Calculated properties

| Compound | System | Functional | Remark | Result |
|---|---|---|---|---|
| single N-for-O substitution in a low-density model of amorphous InGaZnO<sub>4</sub> at 4.75 g/cm³ | on the oxygen site formerly bound to gallium at 1.88 Å, zinc at 2.01 Å and indium at 2.26 and 2.45 Å | HISS | a learned potential made the glass; not checked against measurements, and a related check on crystals missed; a single hole may be bound too weakly; one site in one model | defect correlation energy U_eff -0.41 eV |
| substitutional N at the O site in a-InGaZnO with In:Ga:Zn = 1:3:2 | where the host O had one 1.89 Å bond to Ga and three bonds to Zn of 1.99, 1.99 and 2.00 Å | HSE06 (relaxed in HSE06) | a learned potential made the glass; not checked against measurements, and a related check on crystals missed; one site in one model | defect correlation energy U_eff -0.57 eV |
| Ga vacancy near the interface of Al2O3 on GaN(0001) | 1.6 Å deep in GaN from interface 2, the N-polar (000-1) face of GaN in contact with Al<sub>2</sub>O<sub>3</sub>, 4-fold N coordinated | DFT-HSE06 | one site in one model; this method missed its lab check | U_eff (q = -1) 0.62 eV |
| O interstitial in amorphous In-Ga-Zn-O (In:Ga:Zn = 1:3:6) | site average | HSE06 (relaxed in HSE06) | a learned potential made the glass; not checked against measurements, and a related check on crystals missed | defect correlation energy U_eff -0.88 eV |
| unsaturated bond on three-coordinate Si (nearest neighbors Ge, O and Si) near the boundary between SiO<sub>2</sub> and the (001) face of Si<sub>0.5</sub>Ge<sub>0.5</sub> strained to the lattice parameter of Si | 0.7 Å from interface 2 on the Si<sub>0.5</sub>Ge<sub>0.5</sub> side | DFT-r2SCAN | one site in one model; the same calculation in HSE06 failed its lab check on Si and SiC | U_eff (q = 0) 0.76 eV |
| interstitial O in amorphous In-Zn oxide (In:Zn = 1:1) | at a site where it rests at charge 0 as a peroxide ion, with O bonded to Zn at 2.02 Å, In at 2.24 Å, and O bonded to In at 2.19 Å, In at 2.32 Å | DFT-HSE06 | a learned potential made the glass; not checked against measurements, and a related check on crystals missed; a single hole may be bound too weakly; one site in one model; includes a lasting rearrangement of the glass | defect correlation energy U_eff -1.26 eV |
| O interstitial in amorphous In-Ga-Zn-O (In:Ga:Zn = 4:2:3) | at a site where it rests at charge 0 as a peroxide ion, with O bonded to In at 2.12 Å, In at 2.20 Å, In at 2.55 Å, and O bonded to Zn at 1.94 Å, In at 2.18 Å, Ga at 2.23 Å | DFT-HSE06 | a learned potential made the glass; not checked against measurements, and a related check on crystals missed; a single hole may be bound too weakly; one site in one model; includes a lasting rearrangement of the glass | defect correlation energy U_eff -0.88 eV |
| V_O near the m-HfO<sub>2</sub>(001)/a-SiO<sub>2</sub> interface | 3.4 Å deep in the a-SiO<sub>2</sub> layer measured from interface 1, bonded to 2 Si | TASK | one site in one model; the same calculation in HSE06 missed its lab check | U_eff (q = +1) -1.06 eV; U_eff (q = 0) 4.84 eV; U_eff (q = -1) -0.05 eV |
| oxygen interstitial defect in a-In-Ga-O, In/Ga = 2/1 | at a site where it rests at charge 0 as a peroxide ion, with O bonded to In at 2.18 Å, In at 2.23 Å, In at 2.26 Å, and O bonded to In at 2.17 Å, In at 2.43 Å, In at 2.56 Å | DD-PBE0 | a learned potential made the glass; not checked against measurements, and a related check on crystals missed; a single hole may be bound too weakly; one site in one model | defect correlation energy U_eff -0.94 eV |
| O interstitial near the amorphous Al<sub>2</sub>O<sub>3</sub>/amorphous InGaZn<sub>4</sub>O<sub>7</sub> interface | 7.0 Å into the amorphous InGaZn4O7 from interface 2, bonded to 1 In + 3 Zn at charge +2, bonded to 1 Ga + 2 In + 1 Zn at charge -2 | DFT-HSE06 | one site in one model; the defect moves or rebonds away from this site; this method missed its lab check | U_eff (q = +1) 0.17 eV; U_eff (q = 0) 1.03 eV |
| H interstitial near the m-ZrO<sub>2</sub>(001)/a-SiO<sub>2</sub> interface | site in a-SiO<sub>2</sub> at 0.9 Å from interface no. 1, bound to 1 O in the +1 state and to 1 Si in the -1 state | TASK | one site in one model; includes a wider rearrangement of the stack; the H stays a proton, with its electrons on the stack's own atoms; its depth differs with its charge; the same calculation in HSE06 missed its lab check | U_eff (q = 0) -2.85 eV |
| O interstitial in amorphous In-Ga-Zn-O (In:Ga:Zn = 5:1:6) | at a site where it rests at charge 0 as a peroxide ion, with O bonded to Ga at 1.88 Å, In at 2.37 Å, and O bonded to Zn at 2.01 Å, Zn at 2.12 Å, In at 2.36 Å | HISS | a learned potential made the glass; not checked against measurements, and a related check on crystals missed; a single hole may be bound too weakly; one site in one model; includes a lasting rearrangement of the glass | defect correlation energy U_eff 0.29 eV |
| interstitial H near the interface of Si4O5N2 on Si(001) | 1.3 Å into the Si from interface 1, bonded to 1 Si at charge +1, bonded to 1 Si at charge -1 | TASK | one site in one model; includes a wider rearrangement of the stack; a lower state of another sort isn't counted; not converged with the cell's size; its depth differs with its charge; the same calculation in HSE06 missed its lab check | U_eff (q = 0) -0.97 eV |
| interstitial O in amorphous In-Ga oxide (In:Ga = 1:1) | at a site where it rests at charge 0 as a peroxide ion, with O bonded to Ga at 1.90 Å, In at 2.18 Å, In at 2.53 Å, and O bonded to In at 2.13 Å, In at 2.43 Å | DFT-r2SCAN | a learned potential made the glass; not checked against measurements, and a related check on crystals missed; a single hole may be bound too weakly; one site in one model | defect correlation energy U_eff -0.12 eV |
| oxygen interstitial defect in a-In-Zn-O, In/Zn = 5/1 | site that forms a peroxide in charge state 0, with one O bonded to In at 2.11 and 2.27 Å and the other to Zn at 2.15 Å and In at 2.23 and 2.23 Å | DFT-HSE06 | a learned potential made the glass; not checked against measurements, and a related check on crystals missed; a single hole may be bound too weakly; one site in one model | defect correlation energy U_eff -1.41 eV |
| a Si vacancy near the interface of HfO2 on Si(001) | 3.1 Å into the Si from interface 1, the upper (001) face of Si against HfO2, at a site bonded to 4 Si | DFT-r2SCAN | one site in one model; includes a wider rearrangement of the stack; the same calculation in HSE06 missed its lab check | U_eff (q = -1) -0.04 eV |
| O interstitial in amorphous In-Ga-Zn-O (In:Ga:Zn = 1:4:1) | at a site where it rests at charge 0 as a peroxide ion, with O bonded to Ga at 1.85 Å, and O bonded to Ga at 1.87 Å, Ga at 2.26 Å | DFT-r2SCAN | a learned potential made the glass; not checked against measurements, and a related check on crystals missed; a single hole may be bound too weakly; one site in one model; includes a lasting rearrangement of the glass; a lower form of another sort isn't counted | defect correlation energy U_eff -0.75 eV |
| oxygen vacancy near the a-ZrO<sub>2</sub>/a-Al<sub>2</sub>O<sub>3</sub> interface | 3.1 Å deep in the a-ZrO<sub>2</sub> layer measured from interface 2, bonded to 2 Zr | DFT-r2SCAN | one site in one model; not converged with the cell's size; a lower structure may be missing; the same calculation in HSE06 missed its lab check | U_eff (q = +1) 0.54 eV |
| interstitial O<sub>2</sub> in amorphous In-Zn-O (In:Zn = 1:3) | site: beside a void, form at q = 0: triplet O<sub>2</sub>, metal bonds: none on the first O, Zn at 2.47 Å on the second O | HISS | a learned potential made the glass; not checked against measurements, and a related check on crystals missed; one site in one model; includes a lasting rearrangement of the glass | defect correlation energy U_eff 0.31 eV |
| interstitial O<sub>2</sub> in amorphous In-Ga-O (In:Ga = 3:1) | at a site beside a void where it rests at charge 0 as a triplet O2 molecule, with O bonded to In at 2.64 Å, and O bonded to In at 2.51 Å, In at 2.51 Å | DFT-r2SCAN | a learned potential made the glass; not checked against measurements, and a related check on crystals missed; one site in one model; includes a lasting rearrangement of the glass | defect correlation energy U_eff 0.72 eV |
| a Si vacancy near the interface of SiO2 on 4H-SiC(11-20) | 3.8 Å into the 4H-SiC from interface 2, at a site bonded to 4 C | DFT-HSE06 | one site in one model; the defect moves or rebonds away from this site; this method missed its lab check | U_eff (q = +1) 0.78 eV; U_eff (q = 0) 0.03 eV; U_eff (q = -1) 0.23 eV |
| an O vacancy near the interface of amorphous SiO2 on amorphous InGaZnO4 (model 2) | 0.4 Å into the amorphous SiO2 from interface 1, at a site bonded to 2 In + 1 Si | TASK | one site in one model; includes a wider rearrangement of the stack; the same calculation in HSE06 missed its lab check | U_eff (q = +1) -0.37 eV |
| O interstitial in amorphous In-Ga-Zn-O (In:Ga:Zn = 1:2:1) | at a site where it rests at charge 0 as a peroxide ion, with O bonded to Ga at 1.93 Å, Zn at 2.11 Å, and O bonded to Ga at 1.93 Å, In at 2.23 Å | DD-PBE0 | a learned potential made the glass; not checked against measurements, and a related check on crystals missed; a single hole may be bound too weakly; one site in one model | defect correlation energy U_eff -0.27 eV |
| Zn_Hf point defect close to the interface of amorphous HfO<sub>2</sub> on amorphous InGaZn<sub>4</sub>O<sub>7</sub> | 1.0 Å deep in the a-HfO<sub>2</sub> layer measured from interface 1, bonded to 5 O | DFT-HSE06 | one site in one model; this method missed its lab check | U_eff (q = +1) -0.26 eV; U_eff (q = 0) 0.69 eV; U_eff (q = -1) -0.44 eV |